Calculated properties

YRh6Si4 [P-6m2] was studied in r2SCAN, where its plasma frequency equals 3.36 eV, its rms Fermi velocity equals 4.34 ×10⁵ m/s, its resistivity times mean free path equals 20.4 ×10⁻¹⁶ Ω m², its lowest plasma frequency equals 3.25 eV, its highest plasma frequency equals 3.57 eV and its resistivity times mean free path along best axis equals 18.7 ×10⁻¹⁶ Ω m².

C10H10Br2HgN6O2 [P-1] was studied in r²SCAN+rVV10 shifted to the HSE06 gap, where its refractive index at long wavelengths equals 1.86, its electronic permittivity equals 3.46, its refractive index at 589 nm equals 1.92, its birefringence at long wavelengths equals 0.390, its birefringence at 589 nm equals 0.432 and its Abbe number equals 20.

Within r²SCAN+U, Rb₂Co(SeO₄)₂·6H₂O [P2₁/c] is found to have an electrons per atom (filled shells, Rb 4p) of 6.0, a band centre from the valence band top (filled shells, Rb 4p) of -9.02 eV, an electrons per atom (filled shells, Co 3d) of 7.2, a band centre from the valence band top (filled shells, Co 3d) of -1.92 eV, an electrons per atom (filled shells, H 1s) of 0.4 and a band centre from the valence band top (filled shells, H 1s) of -7.50 eV.

Within r²SCAN+rVV10, ZnBeTe₂ [Pna2₁] is found to have a nearest neighbours (Be–Te) of 2.44 Å and a nearest neighbours (Zn–Te) of 2.63 Å.

CrCo2Rh [I-4m2] was studied in r2SCAN, where its nearest neighbours (Co–Co) equals 2.58 Å, its nearest neighbours (Cr–Co) equals 2.58 Å and its nearest neighbours (Cr–Rh) equals 2.58 Å.

Ba₅ScTi₄O₁₅ [Cm] was studied in r2SCAN, where its states at the Fermi level per eV per atom of its element (Ba 5d) equals 0.024, its states at the Fermi level per eV per atom of its element (Sc 3d) equals 0.015, its states at the Fermi level per eV per atom of its element (Ti 3d) equals 0.007 and its states at the Fermi level per eV per atom of its element (O 2p) equals 0.44.

RaAgAmSe₃ [Cmcm] was studied in r²SCAN+rVV10, where its field gradient Vzz (Ag) equals -2.52 ×10²¹ V/m², its field gradient's asymmetry (Ag) equals 0.61, its field gradient Vzz (Ra) equals 2.21 ×10²¹ V/m² and its field gradient's asymmetry (Ra) equals 0.47.

Y2NbC2 [C2/c] was studied in r2SCAN, where its colour CIELAB (L*) equals 64, its colour CIELAB (a*) equals 3, its colour CIELAB (b*) equals -3 and its colour CIELAB (C*) equals 4.

Ni₅GeP [P4/mmm] was studied in r2SCAN, where its absorption of a small sphere in water (400 to 700 nm) equals 20 μm²/μm³ and its absorption of a small sphere in water (700 to 1350 nm) equals 3.8 μm²/μm³.

CsCrP₂O₇ [P2₁/c] was studied in r²SCAN+U, where its mean electron effective mass equals 3.60 electron masses.

Ti₁₀PtSb₅ [I422] was studied in r2SCAN, where its nearest neighbours (Pt–Sb) equals 2.64 Å, its nearest neighbours (Ti–Ti) equals 2.64 Å and its nearest neighbours (Ti–Sb) equals 2.76 Å.

NbZnAl [Amm2] was studied in r2SCAN, where its calculated band gap equals 0.00 eV.